Relaxed structures from a DFT study of these cases:
- a Si dangling bond (backed by two Si and one Ge, a model of the Pb1 centre) with N in place of the Si near the interface of SiO2 on Si0.75Ge0.25(001) strained to Si
- a Si dangling bond (backed by two Si and one Ge, a model of the Pb1 centre) near the interface of SiO2 on Si0.75Ge0.25(001) strained to Si

They can include metastable forms and reference structures, such as a clean host or a free molecule. Learned potentials proposed many of the starting structures, and made any amorphous part.

A periodic cell (Ge20H5NO69Si112, charge -2), relaxed in r2SCAN:
207
Lattice="10.8886 0 0 0 10.8886 0 0.5327 0.1803 30.2467" pbc="T T T"
O 2.845 8.186 0.138
O 8.346 2.7 0.242
Si 1.698 7.096 0.634
Si 1.337 1.272 0.731
Si 4.458 4.107 0.659
Si 3.957 9.303 0.663
Si 7.278 1.561 0.794
Si 7.507 7.371 0.797
Si 9.185 9.099 0.777
Si 9.464 3.752 0.87
Si 2.857 5.397 1.858
Si 2.853 0.012 2.003
Si 8.361 5.501 1.996
Si 0.127 8.191 1.999
Si 5.611 8.189 1.953
Si 5.716 2.759 2.087
Si 8.317 10.831 2.116
Si 0.066 2.565 2.188
Si 4.242 1.388 3.345
Si 1.542 4.03 3.311
Si 4.235 6.767 3.275
Si 7.045 4.131 3.43
Si 9.733 6.788 3.401
Si 1.507 9.527 3.382
Si 6.886 9.521 3.425
Si 9.63 1.259 3.548
Si 2.901 2.736 4.715
Si 2.904 8.139 4.671
Si 8.326 8.159 4.71
Si 8.337 2.732 4.804
Ge 0.164 5.357 4.762
Ge 5.556 5.422 4.76
Ge 5.528 10.871 4.801
Ge 0.141 10.794 4.864
Ge 1.567 6.786 6.142
Ge 1.551 1.374 6.174
Ge 6.959 1.372 6.195
Si 4.213 4.043 6.169
Si 9.695 4.014 6.213
Ge 6.981 6.817 6.169
Si 9.628 9.434 6.204
Si 4.181 9.457 6.167
Si 8.326 5.377 7.531
Si 11.013 8.099 7.526
Si 2.863 10.824 7.538
Si 0.146 2.682 7.595
Si 5.557 2.713 7.552
Si 2.891 5.39 7.556
Si 5.56 8.151 7.553
Si 8.311 10.829 7.556
Si 4.2 1.336 8.875
Si 9.646 1.315 8.932
Si 1.552 4.019 8.929
Si 6.971 4.026 8.894
Si 9.662 6.75 8.887
Si 4.214 6.783 8.923
Si 1.494 9.455 8.874
Si 6.946 9.483 8.919
Si 8.313 8.099 10.237
Si 2.918 2.675 10.297
Si 8.295 2.684 10.287
Ge 5.579 5.364 10.288
Ge 11.012 5.358 10.278
Si 2.853 8.156 10.266
Ge 10.991 10.762 10.299
Ge 5.527 10.852 10.274
Ge 1.55 1.281 11.665
Ge 6.885 1.36 11.728
Si 4.266 3.993 11.737
Si 9.659 3.995 11.685
Ge 1.521 6.767 11.689
Ge 6.977 6.766 11.704
Si 9.612 9.372 11.694
Si 4.164 9.507 11.686
Si 11.031 2.63 12.992
Si 2.93 5.383 13.033
Si 5.534 8.163 12.994
Si 8.21 10.733 12.973
Si 8.335 5.342 13.078
Si 10.946 8.03 13.096
Si 2.873 10.829 13.145
Si 5.56 2.713 13.255
Si 9.595 1.213 14.203
Si 1.555 3.993 14.302
Si 4.265 6.8 14.377
Si 1.45 9.389 14.378
Si 6.865 9.451 14.411
Si 9.628 6.648 14.541
Si 4.134 1.363 14.614
Si 7.096 4.045 14.582
Si 10.862 10.712 15.576
Si 2.778 8.02 15.731
Si 8.683 2.683 15.793
Ge 10.995 5.077 15.847
Ge 5.766 5.631 15.837
Si 8.227 8.099 15.773
Si 2.878 2.948 15.941
Ge 5.617 10.886 15.893
O 0.773 0.969 16.437
N 10.136 3.411 16.555
Si 9.396 9.632 17.015
Si 4.205 4.48 17.072
Si 3.969 9.535 17.091
Si 7.422 1.137 17.154
Si 1.767 6.364 17.157
Si 0.377 2.302 17.275
O 1.884 2.916 17.332
Ge 6.902 7.105 17.5
O 8.383 10.781 17.647
O 3.069 5.516 17.686
H 3.02 10.48 17.755
O 5.05 3.83 18.316
O 10.017 8.834 18.315
O 6.864 1.893 18.499
O 1.113 7.056 18.484
Si 5.363 8.543 18.63
O 10.694 1.744 18.689
Si 6.37 3.314 19.086
O 7.62 4.362 19.088
Si 10.62 7.572 19.124
O 9.592 6.309 19.18
Si 8.004 5.935 19.334
O 5.941 9.848 19.489
O 4.811 7.515 19.801
Si 10.722 1.417 20.257
O 5.872 3.096 20.602
O 10.977 8.142 20.602
O 0.494 10.844 20.621
O 9.192 1.359 20.822
O 0.657 2.618 20.93
O 7.703 6.245 20.924
O 4.578 0.817 20.979
Si 5.589 10.441 20.957
O 3.254 3.049 21.196
Si 4.693 2.373 21.43
Si 4.579 7.687 21.392
Si 10.833 9.529 21.417
O 1.544 5.002 21.649
O 6.941 10.981 21.641
O 3.047 7.281 21.699
O 9.255 9.777 21.713
Si 1.776 3.382 21.786
O 4.888 9.233 21.794
Si 8.509 0.317 21.864
O 5.546 6.728 22.262
Si 7.034 6.109 22.396
Si 2.279 6.137 22.538
O 0.713 9.339 22.829
O 6.97 4.558 22.878
O 5.162 2.551 22.975
O 8.725 0.894 23.349
O 1.573 2.839 23.293
O 3.392 5.314 23.376
O 7.812 6.956 23.543
O 1.263 6.856 23.561
Si 6.163 3.507 23.82
H 2.003 3.27 24.039
Si 0.647 8.272 24.049
O 10.016 7.984 24.473
O 7.162 2.559 24.661
Si 8.05 1.209 24.774
O 5.295 4.378 24.872
Si 3.879 5.143 24.896
Si 8.635 7.293 24.901
O 7.128 10.822 25.199
O 1.448 8.861 25.305
O 2.721 4.212 25.554
O 4.019 6.589 25.578
O 8.878 5.903 25.714
O 9.271 1.479 25.795
O 7.897 8.367 25.873
O 5.389 8.85 26.005
Si 6.844 9.561 26.191
H 2.91 10.709 26.188
O 0.746 2.695 26.412
Si 2.134 9.538 26.61
Si 4.478 7.681 26.688
Si 10.132 2.277 26.906
Si 2.022 3.578 26.873
O 9.356 3.678 27.204
Si 8.998 5.266 27.208
O 3.146 8.417 27.246
O 3.123 2.644 27.592
O 5.296 4.168 27.639
O 0.994 10.008 27.656
O 6.928 10.175 27.689
O 1.607 4.809 27.817
O 5.31 6.851 27.81
O 7.572 5.464 27.932
O 5.381 1.452 27.965
O 10.184 6.075 27.979
O 10.313 1.24 28.138
Si 4.588 2.833 28.26
Si 6.011 5.472 28.325
Si 6.155 0.247 28.755
Si 0.583 5.549 28.832
Si 11.032 10.809 28.788
O 9.962 9.787 29.442
O 1.407 6.737 29.541
H 7.753 7.299 29.609
O 5.096 10.215 29.555
O 7.224 0.961 29.717
O 4.473 3.126 29.841
O 10.923 4.449 29.862
O 5.831 5.346 29.93
O 1.096 0.376 29.996
H 2.418 2.462 30.068

A periodic cell (Ge20H5NO69Si112, charge -1, net moment 1 μB), relaxed in r2SCAN:
207
Lattice="10.8886 0 0 0 10.8886 0 0.5327 0.1803 30.2467" pbc="T T T"
O 2.837 8.176 0.151
O 8.338 2.691 0.251
Si 4.449 4.101 0.645
Si 1.687 7.083 0.625
Si 1.32 1.256 0.721
Si 3.951 9.298 0.653
Si 7.266 1.549 0.784
Si 7.492 7.358 0.783
Si 9.174 9.091 0.766
Si 9.459 3.748 0.858
Si 2.849 5.39 1.855
Si 5.605 8.18 1.948
Si 8.35 5.495 1.989
Si 0.12 8.181 1.991
Si 2.843 10.896 1.997
Si 5.705 2.749 2.077
Si 8.309 10.825 2.111
Si 0.062 2.563 2.183
Si 4.235 1.377 3.342
Si 1.533 4.028 3.312
Si 4.231 6.754 3.272
Si 7.032 4.122 3.422
Si 9.726 6.778 3.396
Si 1.496 9.521 3.374
Si 6.877 9.516 3.421
Si 9.628 1.25 3.539
Si 2.895 2.728 4.717
Si 2.897 8.134 4.669
Si 8.319 8.152 4.715
Si 8.334 2.724 4.8
Ge 0.163 5.359 4.764
Ge 5.553 5.415 4.758
Ge 5.526 10.869 4.8
Ge 0.138 10.788 4.86
Ge 1.562 6.784 6.14
Ge 1.542 1.366 6.169
Ge 6.956 1.367 6.191
Si 4.21 4.038 6.167
Si 9.692 4.011 6.206
Ge 6.972 6.807 6.164
Si 9.626 9.432 6.202
Si 4.178 9.456 6.162
Si 8.325 5.378 7.53
Si 11.016 8.1 7.529
Si 2.86 10.826 7.538
Si 0.146 2.679 7.594
Si 5.56 2.71 7.552
Si 2.889 5.392 7.555
Si 5.561 8.149 7.551
Si 8.31 10.831 7.558
Si 4.202 1.333 8.875
Si 9.648 1.31 8.938
Si 1.549 4.019 8.927
Si 6.969 4.027 8.898
Si 9.666 6.745 8.888
Si 4.216 6.78 8.925
Si 1.493 9.459 8.88
Si 6.944 9.483 8.918
Si 8.317 8.101 10.24
Si 2.922 2.679 10.299
Si 8.296 2.684 10.296
Ge 5.586 5.371 10.294
Ge 11.017 5.36 10.281
Si 2.856 8.157 10.273
Ge 11.001 10.771 10.309
Ge 5.53 10.855 10.276
Ge 1.558 1.288 11.671
Ge 6.881 1.361 11.729
Si 4.271 4 11.737
Si 9.664 3.999 11.689
Ge 1.521 6.768 11.688
Ge 6.983 6.769 11.707
Si 9.616 9.38 11.694
Si 4.172 9.509 11.689
Si 11.043 2.636 13.001
Si 2.935 5.396 13.036
Si 5.547 8.168 13.002
Si 8.214 10.745 12.977
Si 8.341 5.35 13.085
Si 10.955 8.03 13.1
Si 2.88 10.837 13.152
Si 5.569 2.719 13.259
Si 9.602 1.221 14.208
Si 1.564 4.005 14.31
Si 4.275 6.807 14.383
Si 1.456 9.393 14.381
Si 6.877 9.458 14.419
Si 4.144 1.364 14.625
Si 7.1 4.053 14.589
Si 9.637 6.648 14.552
Si 10.875 10.724 15.583
Si 2.787 8.027 15.737
Si 8.69 2.694 15.802
Ge 5.778 5.642 15.846
Si 8.239 8.103 15.785
Ge 11.008 5.086 15.862
Ge 5.631 10.892 15.903
Si 2.889 2.956 15.951
O 0.793 0.99 16.421
N 10.147 3.421 16.555
Si 9.412 9.639 17.024
Si 4.218 4.487 17.081
Si 3.978 9.543 17.095
Si 7.434 1.144 17.165
Si 1.78 6.373 17.171
Si 0.385 2.309 17.28
O 1.891 2.929 17.335
Ge 6.913 7.113 17.511
O 8.395 10.786 17.648
O 3.082 5.524 17.69
H 3.027 10.495 17.745
O 5.067 3.835 18.315
O 10.035 8.839 18.316
O 6.875 1.898 18.504
O 1.126 7.064 18.492
Si 5.369 8.552 18.637
O 10.696 1.731 18.678
Si 6.382 3.319 19.096
O 7.633 4.366 19.083
Si 10.632 7.58 19.137
O 9.602 6.317 19.18
Si 8.018 5.936 19.344
O 5.947 9.858 19.486
O 4.816 7.52 19.799
Si 10.728 1.421 20.255
O 5.88 3.103 20.606
O 10.984 8.151 20.61
O 0.502 10.851 20.624
O 9.2 1.367 20.821
O 0.668 2.632 20.9
O 7.709 6.244 20.927
O 4.582 0.825 20.972
Si 5.593 10.45 20.957
O 3.261 3.062 21.188
Si 4.695 2.38 21.431
Si 4.583 7.692 21.393
Si 10.839 9.539 21.426
O 1.547 5.012 21.637
O 6.947 10.991 21.636
O 3.05 7.289 21.695
O 9.26 9.787 21.713
Si 1.78 3.392 21.772
O 4.895 9.239 21.79
Si 8.514 0.327 21.864
O 5.549 6.73 22.257
Si 7.035 6.109 22.399
Si 2.28 6.144 22.533
O 0.715 9.348 22.839
O 6.968 4.559 22.882
O 5.161 2.552 22.976
O 8.725 0.904 23.349
O 1.564 2.841 23.273
O 3.391 5.317 23.371
O 7.812 6.957 23.544
O 1.265 6.86 23.557
Si 6.161 3.508 23.824
H 1.995 3.265 24.023
Si 0.648 8.273 24.052
O 10.017 7.981 24.476
O 7.155 2.559 24.669
Si 8.042 1.208 24.773
O 5.29 4.38 24.874
Si 3.872 5.141 24.892
Si 8.635 7.291 24.901
O 7.121 10.817 25.192
O 1.446 8.856 25.314
O 2.714 4.205 25.545
O 4.004 6.583 25.585
O 8.874 5.899 25.714
O 9.258 1.468 25.804
O 7.895 8.363 25.875
O 5.384 8.842 25.999
Si 6.838 9.555 26.18
H 2.901 10.712 26.199
O 0.737 2.685 26.408
Si 2.131 9.535 26.615
Si 4.471 7.677 26.685
Si 10.123 2.27 26.905
Si 2.013 3.571 26.86
O 9.352 3.672 27.211
Si 8.99 5.26 27.204
O 3.147 8.418 27.255
O 3.112 2.638 27.587
O 5.287 4.163 27.64
O 0.991 9.998 27.669
O 6.919 10.169 27.682
O 1.599 4.801 27.809
O 5.303 6.849 27.812
O 7.566 5.457 27.935
O 5.371 1.448 27.966
O 10.172 6.07 27.984
O 10.31 1.237 28.144
Si 4.575 2.828 28.252
Si 6.003 5.469 28.318
Si 6.148 0.239 28.742
Si 0.576 5.54 28.82
Si 11.016 10.798 28.785
O 9.94 9.774 29.436
O 1.399 6.727 29.537
H 7.745 7.292 29.594
O 5.09 10.208 29.553
O 7.217 0.947 29.713
O 4.455 3.12 29.838
O 10.924 4.441 29.861
O 5.823 5.341 29.928
O 1.06 0.35 30.021
H 2.403 2.431 30.044

A periodic cell (Ge20H5NO69Si112), relaxed in r2SCAN:
207
Lattice="10.8886 0 0 0 10.8886 0 0.5327 0.1803 30.2467" pbc="T T T"
O 2.835 8.184 0.164
O 8.335 2.7 0.259
Si 4.444 4.111 0.631
Si 1.681 7.088 0.615
Si 3.95 9.31 0.642
Si 1.309 1.261 0.709
Si 7.26 1.554 0.773
Si 9.458 3.761 0.846
Si 7.483 7.365 0.767
Si 9.169 9.1 0.756
Si 2.846 5.399 1.85
Si 5.604 8.188 1.943
Si 2.84 0.021 1.989
Si 8.345 5.509 1.98
Si 0.119 8.19 1.982
Si 5.7 2.758 2.067
Si 8.306 10.837 2.106
Si 0.062 2.579 2.178
Si 4.234 1.385 3.338
Si 1.527 4.044 3.313
Si 4.231 6.759 3.267
Si 7.025 4.132 3.413
Si 9.725 6.785 3.389
Si 1.492 9.534 3.365
Si 6.873 9.529 3.417
Si 9.632 1.258 3.531
Si 2.893 2.739 4.72
Si 2.896 8.148 4.669
Si 8.317 8.164 4.721
Si 8.336 2.734 4.797
Ge 0.167 5.38 4.765
Ge 5.556 5.427 4.756
Ge 5.53 10.886 4.799
Ge 0.141 10.801 4.857
Ge 1.562 6.8 6.139
Ge 1.538 1.376 6.166
Ge 6.957 1.38 6.188
Si 9.695 4.029 6.199
Si 4.213 4.053 6.165
Ge 6.968 6.815 6.161
Si 9.631 9.45 6.202
Si 4.181 9.474 6.158
Si 8.329 5.4 7.532
Si 0.137 8.12 7.536
Si 2.864 10.849 7.54
Si 0.154 2.695 7.595
Si 5.57 2.727 7.555
Si 2.894 5.415 7.557
Si 5.569 8.166 7.552
Si 8.316 10.854 7.562
Si 4.21 1.35 8.88
Si 9.658 1.325 8.947
Si 1.553 4.04 8.93
Si 6.972 4.049 8.905
Si 4.226 6.796 8.93
Si 9.676 6.76 8.893
Si 1.498 9.482 8.888
Si 6.947 9.504 8.921
Si 8.326 8.123 10.247
Si 2.933 2.703 10.305
Si 8.305 2.705 10.308
Ge 5.6 5.398 10.304
Ge 11.029 5.382 10.29
Si 2.867 8.178 10.282
Ge 11.017 10.799 10.322
Ge 5.541 10.878 10.284
Ge 1.571 1.314 11.681
Ge 6.886 1.383 11.735
Si 4.283 4.027 11.742
Si 9.676 4.022 11.697
Ge 1.529 6.79 11.693
Ge 6.994 6.792 11.714
Si 9.627 9.408 11.697
Si 4.186 9.531 11.697
Si 11.059 2.661 13.014
Si 2.947 5.427 13.045
Si 5.565 8.193 13.013
Si 8.225 10.776 12.986
Si 8.354 5.378 13.096
Si 10.969 8.053 13.108
Si 2.894 10.865 13.162
Si 5.583 2.746 13.269
Si 9.614 1.247 14.219
Si 1.577 4.035 14.321
Si 4.29 6.832 14.394
Si 1.47 9.417 14.389
Si 6.894 9.484 14.431
Si 4.159 1.387 14.639
Si 7.112 4.082 14.601
Si 9.653 6.671 14.564
Si 10.894 10.753 15.592
Si 2.802 8.056 15.745
Si 8.704 2.724 15.815
Si 8.258 8.131 15.797
Ge 11.025 5.114 15.88
Ge 5.795 5.673 15.858
Ge 5.65 10.919 15.914
Si 2.905 2.985 15.964
O 0.821 1.032 16.402
N 10.164 3.45 16.559
Si 9.433 9.667 17.038
Si 4.237 4.514 17.093
Si 3.993 9.572 17.102
Si 7.45 1.171 17.178
Si 1.798 6.403 17.185
Si 0.402 2.334 17.286
O 1.906 2.959 17.342
Ge 6.932 7.142 17.521
O 3.101 5.553 17.695
H 3.038 10.53 17.737
O 8.41 10.811 17.651
O 5.086 3.859 18.319
O 10.055 8.864 18.322
O 6.888 1.922 18.512
O 1.143 7.093 18.502
Si 5.381 8.58 18.647
O 10.705 1.733 18.668
Si 6.398 3.344 19.107
O 7.649 4.389 19.079
O 9.619 6.342 19.18
Si 10.648 7.605 19.15
Si 8.037 5.956 19.353
O 5.957 9.888 19.485
O 4.828 7.544 19.798
Si 10.741 1.442 20.254
O 5.893 3.13 20.614
O 10.996 8.176 20.621
O 0.516 10.875 20.631
O 9.213 1.393 20.819
O 0.683 2.663 20.872
O 7.722 6.261 20.93
O 4.591 0.852 20.97
Si 5.603 10.478 20.96
O 3.272 3.091 21.183
Si 4.703 2.405 21.434
Si 4.593 7.716 21.396
Si 10.85 9.566 21.437
O 6.957 0.132 21.633
O 1.556 5.04 21.627
O 3.061 7.314 21.694
O 9.269 9.813 21.714
Si 1.788 3.42 21.759
O 4.908 9.262 21.788
Si 8.524 0.355 21.864
O 5.559 6.75 22.255
Si 7.043 6.126 22.403
Si 2.289 6.166 22.529
O 6.975 4.577 22.886
O 0.72 9.371 22.851
O 5.165 2.574 22.98
O 8.731 0.932 23.35
O 1.558 2.863 23.256
O 3.398 5.333 23.365
O 7.821 6.977 23.542
O 1.28 6.882 23.559
Si 6.166 3.528 23.829
H 1.995 3.277 24.007
Si 0.656 8.289 24.058
O 10.029 7.988 24.487
O 7.157 2.577 24.677
Si 8.042 1.224 24.772
O 5.294 4.401 24.878
Si 3.873 5.155 24.886
Si 8.642 7.304 24.901
O 7.12 10.831 25.185
O 1.451 8.873 25.324
O 2.716 4.215 25.537
O 3.996 6.595 25.587
O 8.867 5.909 25.715
O 9.254 1.473 25.812
O 7.902 8.377 25.875
O 5.387 8.851 25.991
Si 6.84 9.566 26.168
H 2.902 10.733 26.214
O 0.735 2.693 26.404
Si 2.138 9.55 26.621
Si 4.473 7.69 26.68
Si 2.013 3.579 26.847
Si 10.123 2.279 26.902
O 9.354 3.681 27.216
Si 8.986 5.268 27.2
O 3.156 8.436 27.263
O 3.108 2.647 27.582
O 5.285 4.173 27.641
O 1 10.004 27.686
O 6.918 10.177 27.675
O 1.601 4.807 27.804
O 5.308 6.862 27.809
O 7.569 5.462 27.946
O 5.37 1.46 27.966
O 10.168 6.08 27.985
O 10.313 1.249 28.149
Si 4.57 2.839 28.243
Si 6.002 5.48 28.311
Si 6.147 0.247 28.729
Si 0.576 5.547 28.806
Si 11.009 10.805 28.783
O 9.926 9.778 29.431
O 1.396 6.734 29.533
O 5.09 10.217 29.548
H 7.74 7.305 29.578
O 7.216 0.948 29.71
O 4.444 3.129 29.834
O 10.929 4.451 29.859
O 5.817 5.356 29.926
O 1.029 0.344 30.046
H 2.391 2.423 30.019

A periodic cell (Ge20H5NO69Si112, charge +1, net moment 1 μB), relaxed in r2SCAN:
207
Lattice="10.8886 0 0 0 10.8886 0 0.5327 0.1803 30.2467" pbc="T T T"
O 2.845 8.195 0.167
O 8.343 2.713 0.26
Si 4.457 4.116 0.622
Si 1.692 7.098 0.611
Si 3.96 9.321 0.643
Si 1.318 1.27 0.697
Si 7.274 1.561 0.769
Si 9.466 3.774 0.847
Si 7.492 7.38 0.77
Si 9.182 9.112 0.764
Si 2.862 5.413 1.847
Si 5.615 8.206 1.948
Si 2.851 0.038 1.984
Si 8.355 5.525 1.98
Si 0.135 8.204 1.982
Si 5.714 2.769 2.062
Si 8.325 10.856 2.114
Si 0.076 2.591 2.173
Si 4.245 1.404 3.332
Si 1.538 4.062 3.307
Si 4.243 6.776 3.269
Si 7.035 4.15 3.408
Si 9.735 6.806 3.385
Si 6.884 9.55 3.417
Si 1.507 9.553 3.362
Si 9.651 1.284 3.54
Si 2.908 2.763 4.713
Si 2.913 8.174 4.67
Si 8.332 8.187 4.718
Si 8.352 2.768 4.801
Ge 0.181 5.406 4.758
Ge 5.573 5.449 4.755
Ge 5.542 10.912 4.797
Ge 0.165 10.822 4.858
Ge 1.574 6.827 6.134
Ge 1.564 1.401 6.165
Ge 6.971 1.408 6.181
Si 4.228 4.075 6.159
Si 9.705 4.079 6.203
Ge 6.983 6.843 6.16
Si 4.197 9.503 6.161
Si 9.645 9.477 6.196
Si 2.91 5.443 7.544
Si 0.153 8.154 7.532
Si 0.165 2.728 7.572
Si 5.592 2.757 7.551
Si 8.348 5.457 7.555
Si 5.59 8.198 7.551
Si 2.896 10.887 7.554
Si 8.331 10.882 7.553
Si 4.268 1.374 8.902
Si 9.665 1.371 8.924
Si 1.568 4.059 8.903
Si 6.985 4.083 8.903
Si 4.241 6.827 8.915
Si 9.697 6.83 8.924
Si 1.507 9.524 8.88
Si 6.976 9.532 8.924
Si 2.957 2.734 10.279
Si 8.31 2.729 10.303
Ge 5.619 5.441 10.295
Ge 11.049 5.4 10.265
Si 2.88 8.214 10.254
Si 8.359 8.218 10.304
Ge 5.607 10.898 10.323
Ge 11.025 10.866 10.301
Ge 1.533 6.825 11.642
Ge 1.605 1.344 11.657
Si 9.682 4.05 11.667
Si 4.273 4.073 11.713
Ge 7.02 6.826 11.708
Si 4.204 9.544 11.68
Ge 6.95 1.417 11.805
Si 9.648 9.575 11.763
Si 0.241 2.754 12.967
Si 2.962 5.494 13.015
Si 10.973 8.109 13.024
Si 5.592 8.225 13.005
Si 8.392 5.407 13.079
Si 2.9 10.862 13.139
Si 5.527 2.75 13.23
Si 8.307 10.945 13.237
Si 1.56 4.16 14.304
Si 1.582 9.291 14.334
Si 10.065 1.286 14.438
Si 4.359 6.815 14.385
Si 7.077 4.08 14.507
Si 9.662 6.785 14.484
Si 6.86 9.52 14.471
Si 4.111 1.392 14.627
Si 11.021 10.419 15.682
Ge 11.078 5.398 15.797
Si 2.891 8.002 15.76
Si 8.142 8.049 15.766
Si 8.293 2.542 15.896
Si 2.785 2.964 15.895
Ge 5.746 5.561 15.882
Ge 5.495 10.845 15.947
N 9.965 2.234 16.015
O 0.957 0.408 16.812
Si 9.317 9.523 17.01
O 1.616 2.786 17.09
Si 4.148 4.407 17.106
Si 0.31 1.842 17.215
Si 1.825 6.437 17.182
Si 3.958 9.5 17.178
Si 7.211 0.967 17.27
Ge 6.906 7.023 17.528
O 8.357 10.736 17.599
O 3.034 5.462 17.715
H 3.019 10.408 17.886
O 5.042 3.74 18.291
O 9.944 8.763 18.308
O 1.126 7.107 18.484
O 6.795 1.794 18.606
O 10.551 1.765 18.674
Si 5.397 8.505 18.668
O 7.619 4.28 19.041
Si 6.34 3.263 19.134
Si 10.607 7.541 19.147
O 9.613 6.244 19.185
Si 8.032 5.847 19.355
O 5.972 9.827 19.491
O 4.841 7.471 19.807
Si 10.667 1.424 20.261
O 5.827 3.132 20.639
O 10.942 8.142 20.603
O 0.447 10.846 20.578
O 9.151 1.373 20.846
O 4.583 0.815 20.944
O 0.64 2.629 20.861
O 7.69 6.153 20.917
Si 5.586 10.433 20.965
O 3.22 3.022 21.209
Si 4.579 7.662 21.403
Si 10.812 9.538 21.417
Si 4.659 2.358 21.459
O 1.524 5.002 21.627
O 3.045 7.259 21.67
O 9.236 9.784 21.717
O 6.924 10.975 21.663
Si 1.735 3.38 21.771
O 4.872 9.219 21.771
Si 8.489 0.32 21.896
O 5.556 6.715 22.265
Si 7.029 6.064 22.41
Si 2.264 6.13 22.527
O 0.709 9.353 22.815
O 6.945 4.52 22.895
O 5.138 2.512 22.997
O 1.483 2.833 23.265
O 8.717 0.898 23.373
O 3.376 5.302 23.36
O 1.261 6.87 23.544
O 7.831 6.922 23.524
Si 6.135 3.478 23.845
H 1.913 3.246 24.022
Si 0.641 8.283 24.038
O 10.01 7.99 24.458
O 7.133 2.541 24.695
Si 8.032 1.2 24.798
O 5.261 4.359 24.881
Si 3.85 5.133 24.885
Si 8.639 7.28 24.887
O 7.115 10.804 25.201
O 1.433 8.875 25.3
O 2.685 4.206 25.535
O 3.996 6.577 25.573
O 8.89 5.893 25.706
O 9.246 1.467 25.829
O 7.879 8.34 25.859
O 5.371 8.841 26.001
Si 6.833 9.537 26.178
H 2.9 10.716 26.201
O 0.732 2.682 26.425
Si 2.125 9.54 26.605
Si 4.455 7.673 26.674
Si 10.117 2.276 26.918
Si 2.012 3.569 26.859
O 9.35 3.679 27.231
Si 8.996 5.268 27.2
O 3.128 8.411 27.245
O 3.125 2.643 27.578
O 5.307 4.165 27.64
O 0.991 10.004 27.672
O 6.925 10.152 27.684
O 1.615 4.799 27.819
O 5.289 6.851 27.808
O 7.576 5.486 27.937
O 5.391 1.456 27.968
O 10.18 6.079 27.982
O 10.306 1.248 28.167
Si 4.586 2.834 28.24
Si 6.01 5.482 28.304
Si 6.164 0.24 28.729
Si 0.587 5.553 28.807
Si 11.016 10.803 28.781
O 9.937 9.778 29.44
O 1.405 6.742 29.534
H 7.748 7.322 29.582
O 5.1 10.224 29.553
O 7.234 0.94 29.714
O 4.456 3.13 29.833
O 10.939 4.465 29.868
O 5.832 5.359 29.923
O 1.047 0.343 30.04
H 2.394 2.436 30.009
